Computed values

## strontium calcium zirconium nitride (SrCaZr$_{2}$N$_{4}$) (#99)
r2SCAN+D3(BJ)-ATM results
direction-averaged hole mass m$_{h}$ (harmonic mean): 0.614 m_0

## B19 TiAu martensite, ε$_{biax}$ = -3% in the (100) plane
DFT-PBEsol results
remark: without LO-TO splitting
maximum zone-center phonon frequency (no LO-TO splitting): 263 cm⁻¹

## HgGeSe (#156)
DFT-PBEsol results
elastic stiffness c44: 15.11 GPa
Voigt-Reuss-Hill Poisson ratio ν$_{VRH}$: 0.310
v$_{L}$ (polycrystal): 2.285 km s⁻¹
shear sound speed (polycrystalline): 1.199 km s⁻¹
Debye temperature from elastic constants: 139.3 K

## intermetallic YCo$_{4}$Ga (#216), [001] axis strained uniaxially by -2%
rMS-RPBEl results
V/N: 13.7 Å^3/atom

## barium silver germanide (BaAg$_{2}$Ge$_{3}$) (#191)
DFT-r2SCAN results
mass density: 7.071 g/cm³
mean nearest-neighbor separation: 2.887 Å
a-axis length: 5.960 Å
c-axis lattice parameter: 4.358 Å
mean distance d$_{avg}$ of the 8 nearest atoms from the Ge site: 2.878 Å

## gallium aluminum phosphide (GaAlP$_{2}$) (#115)
DFT-PBEsol results
heat of formation: -0.49 eV/atom

## intermetallic LaPt$_{5}$Al$_{2}$ (#139)
DFT-r2SCAN results
remark: without LO-TO splitting
maximum zone-center phonon frequency (no LO-TO splitting): 341 cm⁻¹

## intermetallic CdY$_{2}$Ag (#123)
DFT-r2SCAN results
remark: without LO-TO splitting
maximum zone-center phonon frequency (no LO-TO splitting): 145 cm⁻¹

## HgZn$_{3}$S$_{2}$Se$_{2}$ (#6)
SOGGA results
heat of formation: -0.54 eV/atom

## potassium gallium bromide (KGaBr$_{3}$) (#12), fixed RbGaBr$_{3}$ cell
DFT-HSE06 results
calculated direct band gap: 4.151 eV

## chalcopyrite cadmium silicon phosphide, ε$_{biax}$ = +2% in the (100) plane
DFT (LDA) results
elastic strain energy: 5.854 meV/atom
mean biaxial stress (tension positive): 2.314 GPa

## intermetallic SrNiAuZn (#160)
SCAN+rVV10 results
mean density of states in a window of roughly ±0.2 eV centred on E$_{F}$: 0.433 states/eV per atom
Fermi-surface average of v$_{F}$: 5.567 10⁵ m/s

## Bi$_{5}$SbO$_{8}$S (#1)
DFT-PBEsol results
avg. distance from Sb to its 5 NNs: 2.279 Å

## CdBeSSe (#156)
MACE-MPA-0 (machine-learned potential) results
V/N: 21.7 Å^3/atom

## silver tetrachloroaurate (#15), ε$_{biax}$ = +1% in the (001) plane
r2SCAN+D3(BJ) results
remark: without LO-TO splitting
maximum zone-center phonon frequency (no LO-TO splitting): 348 cm⁻¹

## intermetallic ZrCu$_{2}$Sn (#225)
HSE12 results
elastic stiffness c44: 49.61 GPa
Voigt-Reuss-Hill Poisson ratio ν$_{VRH}$: 0.363
v$_{L}$ (polycrystal): 4.553 km s⁻¹
shear sound speed (polycrystalline): 2.110 km s⁻¹
Debye temperature from elastic constants: 278.0 K

## Rb4RuO4 (C2/m), +3.38% shear strain between [100] and [010]
PBEsol+SOC results
net spin moment: 0.22 μB per atom

## CaAuAl (P4/nmm)
WC results
mean density of states in a window of roughly ±0.2 eV centred on E$_{F}$: 0.518 states/eV per atom

## PbSiGe$_{2}$ (#12)
DFT-PBEsol results
heat of formation: 0.21 eV/atom

## rhodium platinum silicide (RhPtSi) (#216)
DFT-r2SCAN results
mass density: 12.18 g/cm³
mean nearest-neighbor separation: 2.435 Å
a-axis length: 5.624 Å
mean distance d$_{avg}$ of the 4 nearest atoms from the Rh site: 2.435 Å

## cadmium tin sulfide (Cd$_{3}$SnS$_{4}$) (#121), fixed Cd$_{3}$SnSe$_{4}$ cell
DFT-r2SCAN results
remark: without LO-TO splitting
maximum zone-center phonon frequency (no LO-TO splitting): 233 cm⁻¹

## AgIn2BiS2 (I-4m2)
DFT (LDA) results
remark: without LO-TO splitting
maximum zone-center phonon frequency (no LO-TO splitting): 271 cm⁻¹

## intermetallic TaAl (#63)
DFT-HSE06 results
remark: doubtful
Fermi-surface average of v$_{F}$: 6.670 10⁵ m/s

## intermetallic Mg$_{2}$NiCu$_{3}$ (#166), fixed Mg$_{2}$IrCu$_{3}$ cell
WC results
mean density of states in a window of roughly ±0.2 eV centred on E$_{F}$: 0.333 states/eV per atom